First-principles data

## ZnF2 [Fm-3m], at p = 2.5 GPa
PBEsol results
enthalpy difference with respect to the rutile structure: 100.6 meV per atom

## RuO2 [Fm-3m], at p = 3 GPa
WC results
remark: doubtful: it includes the strain energy of another functional's geometry
enthalpy difference with respect to the rutile structure: 142.7 meV per atom